Q: What does r2SCAN give for Sr6P3N (R-3)?
A: The shear modulus is 14 GPa and the Young's modulus is 37 GPa.